Compound, Space group, System, experiment, Functional, Remark, E_f [eV atom⁻¹]
In3Al3P4As2, "Cm, no. 8", -, -, DFT (PBE), doubtful: it includes the strain energy of another functional's geometry, -0.39
LaB6, "Pm-3m, no. 221", -, "formation enthalpy = -400 kJ/mol, or -0.592 eV/atom (cubic hexaboride)", DFT (PBEsol), -, -0.56
MgZnHF3, "Cmcm, no. 63", -, -, PET-MAD-S 1.6 (machine-learned potential), -, -2.41
Zr3NbMoWN6, Cm, -, -, LAK, doubtful: it includes the strain energy of another functional's geometry, -1.03
InScGaAlO6, "R3, no. 146", -, -, MACE-MPA-0 (machine-learned potential), -, -2.60
HfTaTe4, "P2/m, no. 10", "2D slab, 1-layer", -, DFT (PBEsol), doubtful: it includes the strain energy of another functional's geometry, -0.47
Ga4Al2N4SbP, "Cm, no. 8", -, -, DFT (PBE), -, -0.32
In2AlAs3, Pm, -, -, DFT (r2SCAN), -, -0.46
Cd2SSe, P3m1, -, -, MACE-MPA-0 (machine-learned potential), -, -0.64
costibite (CoSbS), -, -, -, DFT (PBEsol), -, -0.46
Sr4Se3S, "Pm-3m, no. 221", -, -, DFT (PBE), -, -2.08
ZrTaSnSe4S2, -, 2D slab, -, DFT (PBEsol), doubtful: it includes the strain energy of another functional's geometry, -0.85
Ta2Ti2PN3, I4/mmm, -, -, DFT-LDA, -, -1.28
Mg2SnSiN4, "Pc, no. 7", -, -, DFT-LDA, doubtful: it includes the strain energy of another functional's geometry, -1.04
Pt4O4SeS3, "P3m1, no. 156", -, -, rVV10, -, -0.47
HfNbV4, "R-3m, no. 166", -, -, PET-MAD-S 1.6 (machine-learned potential), -, 0.02